Formula  Space group  Case  Theory  Remark  Result
AlCl3 adsorbed on hydroxylated β-Ga2O3(010), with 5.8 terminal OH and 5.8 bridging OH per nm²  -  coverage 0.73 per nm², intact  r2SCAN+rVV10  at best metastable, as a reacted form is lower in r2SCAN+rVV10  net QTAIM charge of the adsorbate 0.20 e; ΔE_vac on adsorption 1.03 eV
elementary step Ti(NH2)F4* → Ti(NH)F4* + H* at the N/Ti-terminated (100) surface of TiN  -  -  harmonic transition-state theory on r2SCAN+rVV10//rev-vdW-DF2  the same calculation in rev-vdW-DF2 missed its lab check on barriers  log10 kf(200 °C) in s⁻¹ 0.2; log10 kf(300 °C) in s⁻¹ 2.4; log10 kf(400 °C) in s⁻¹ 3.9; log10 kb (s⁻¹ per site, unit coverages) at 300 °C 6.7
iridium (111) substrate carrying an adsorbed layer of atomic nitrogen  -  A = 1.03 nm²  harmonic free energies on RPBE//rev-vdW-DF2  rough, and ignores reactions  equilibrium coverage at 200 °C and 10 Pa N2 0.0 per nm²; equilibrium coverage at 300 °C and 10 Pa N2 0.0 per nm²; equilibrium coverage at 400 °C and 10 Pa N2 0.0 per nm²
cubic boron monoarsenide  F-43m  Be substituting for B (Be_B), growth conditions chosen to minimise the dopant's formation energy, chemical potentials of -0.71 eV (Be) and -0.24 eV (B) referenced to the elements  r2SCAN with HSE06 band edges + a hydrogenic model with r2SCAN's band mass  not checked against measurements  formation energy (charge 0, Fermi level at VBM) 1.23 eV
Y-doped wurtzite GaN with Y on 33.3% of cation sites  -  uniform switching path through layered-hexagonal, (0001) film, ε_biax = 0%, one quasirandom Ga32Y16N48 cell  DFT (PBEsol)  not checked against measurements  ferroelectric switching barrier 306.0 meV per formula unit; energy offset of the reversed-polarization state from the starting state, without dopant migration 0.3 meV per formula unit
2H-tungsten(IV) selenide  -  Ba substituting for W (Ba_W)  r2SCAN+rVV10 with HSE06 band edges  -  (-/2-) level relative to the valence band maximum 1.01 eV; (-/2-) level's depth below the conduction band minimum 0.49 eV
F-covered α-cristobalite SiO2(101), 4.9 F per nm²  -  ligand transfer F* + Hacac → acac* + HF, which hands acac to a top Si atom (originally bonded to 3 O and 1 F), cell area 1.63 nm²  transition-state theory on RPBE//r2SCAN+rVV10  r2SCAN+rVV10 missed its lab check on barriers; the products lie above the transition state  log10 of the rate per empty site in s⁻¹ for gas-phase reactant at 1 Torr crossing the barrier at 150 °C -19.3; log10 of the rate per empty site in s⁻¹ for gas-phase reactant at 1 Torr crossing the barrier at 250 °C -15.7; log10 of the rate per empty site in s⁻¹ for gas-phase reactant at 1 Torr crossing the barrier at 350 °C -13.2
amorphous Si3N4 with NH2 and NH surface densities of 4.3 and 4.3 nm⁻², respectively  -  B atom (bonded to 3 Cl, and to N of the surface) of intact adsorbed BCl3, coverage 0.86 × 10¹⁴ cm⁻²  r2SCAN on r2SCAN+rVV10 geometries  one small patch, and a learned potential made the glass; the surface is metastable, as it has a lower form  net Bader charge of the boron atom in the ground state 2.09 e; Bader charge on core-ionised B, counting the hole's positive charge 0.77 e; Bader electron gain ΔN of the adsorbate in response to core ionization (overestimates the transferred charge) 0.59
Mo at the symmetric [1-100] tilt grain boundary with (11-23) boundary plane in hcp Ru  -  one impurity atom per 0.83 nm²  DFT (PBEsol)  only its sign in r2SCAN was checked against measurements  Rice-Wang strengthening energy per solute atom (positive = strengthening, negative = embrittling), solute in its most stable site on either fracture surface 0.06 eV
Ta(NH2)Br3* → TaBr3* + NH2* on the N-terminated ε-TaN(10-11) surface  -  -  rev-vdW-DF2  this method puts whole depositions too far uphill  ΔrE for separately adsorbed species -0.56 eV
gaseous CuC10H17N2 in the saturated vapor over solid Cu2(C10H17N2)2 (C10H17N2 has SMILES CC1(C)CC2CC(C)(C)[N-]C2=N1)  -  molecular solid, SG Pbca, 4 f.u./cell  r2SCAN+rVV10//rev-vdW-DF2  the same calculation in rev-vdW-DF2 missed its lab check on differences between like compounds; melting and decomposition are ignored  mole fraction x at the 1 Torr vapor-pressure temperature 4.6e-20
trivalent Si center back-bonded to two N atoms and one O atom near the Si(001)/Si2N2O interface  -  3.4 Å into the amorphous Si2N2O from interface 2, total charge 0, reaction: Si-H + HF → Si-F + H2  RPBE  one path at one site in one model; not checked against measurements  transition-state energy ETS referenced to the isolated neutral passivated dangling bond and HF(g) 2.10 eV; final-state energy minus the summed energies of the separate neutral passivated site and gas-phase HF molecule 0.08 eV; reaction energy from isolated reactants to isolated products -0.53 eV
germanium-I  -  interstitial H atom neighboring a lattice vacancy (H_i–Va_Ge), μ_tot(q = 0) = 1 μB, μ_tot(q = -1) = 0 μB  HISS  the spin is unsure  ΔQ (0/-1) 3.47 amu^½ Å; peak atomic displacement for the 0/-1 charge-state pair 0.31 angstrom
H_i defect in amorphous In-Ga-Zn oxide, cation ratio In:Ga:Zn = 1:3:2  -  avg. over sites  DD-PBE0 + transition-state theory with r2SCAN prefactors  a learned potential made the glass; not checked against measurements  log10 proton hopping rate [s⁻¹], lowest-Ea jump to a neighboring O, charge +1, 100 °C 4.5; log10 proton hopping rate [s⁻¹], lowest-Ea jump to a neighboring O, charge +1, 250 °C 6.9; log10 proton hopping rate [s⁻¹], lowest-Ea jump to a neighboring O, charge +1, 400 °C 8.2
monoclinic hafnium dioxide  -  vacant O lattice site, fourfold-coordinated O site, neutral, defect concentration 1×10²⁰ cm⁻³, directionally averaged  PBEsol (partly with r2SCAN force constants) + T-matrix and Boltzmann transport  the same calculation in r2SCAN missed its lab check; the host's anharmonic force constants fit less well than usual; a lower structure may have been missed; this charge state may not be the stable one  phonon heat conductivity at a temperature of 200 K 19.9 W/(m·K); phonon heat conductivity at a temperature of 400 K 9.13 W/(m·K); phonon heat conductivity at a temperature of 600 K 6.14 W/(m·K)
Pca2₁ HfO2 with 3.12% Ba on cation sites, compensated by vacancies on 1.56% of O sites  -  (001) film, εxx = εyy = -3%, single SQS cell (Hf31BaO63)  r2SCAN+rVV10  -  mean BEC of Ba 2.90 e; mean BEC of Hf 5.19 e; mean BEC of O -2.60 e